Calculations on TaVSe₅ in Cmcm (at 6 gigapascals) with DFT (r2SCAN) yield a unit-cell edge length a of 8.084 Å, a b of 10.72 Å, a lattice constant c of 8.631 Å, a crystal density of 5.565 g/cc, an average distance from each atom to its closest neighbor of 2.327 Å and a mean distance between the selenium site and the 2 closest atoms of 2.373 Å.
With DFT (PBE), we obtain for MgZnBr₄ in Cmmm a crystal density of 4.103 g/cc, an average distance from each atom to its closest neighbor of 2.599 Å, a unit-cell edge length a of 9.240 Å, a b of 9.364 Å, a lattice constant c of 3.829 Å and a mean distance between the bromine site and the 3 closest atoms of 2.697 Å.
With DFT (PBEsol), we obtain for EuZrPd4As2 in R-3m (at 2 GPa) a magnetic moment per atom of 0.85 Bohr magnetons per atom.
With SevenNet-l3i5 (machine-learned potential), we obtain for SrTaNb₂O₆ in Amm2 (+0.8% [001] uniaxial strain) a strain energy per atom of 0.535 meV atom⁻¹ and a uniaxial stress σ (positive in tension) of 1.619 GPa.
Calculations on Nb4AlC3 in P63/mmc (+1.5% uniaxial strain along [1-100]) with PET-OMat-S (machine-learned potential) yield a strain energy per atom of 2.961 meV atom⁻¹ and a uniaxial stress σ (positive in tension) of 4.775 GPa.
With Tersoff (force field), we obtain for SiGe in R-3m a polycrystalline shear modulus in the Voigt-Reuss-Hill approximation of 55.90 GPa, an E_VRH of 137.9 GPa, an elastic stiffness constant C11 of 168.7 GPa, an elastic stiffness constant C12 of 50.71 GPa, an elastic stiffness constant C13 of 40.77 GPa and an elastic stiffness constant C33 of 174.7 GPa.
With DFT (PBEsol), we obtain for AgIn₃ in I4/mmm (under biaxial strain of -1% in the (001) plane) a (001) out-of-plane strain of 0.888 %.
Calculations on W₂Ni in I4/mmm with PET-OMat-S (machine-learned potential) yield a B_0 of 252 GPa.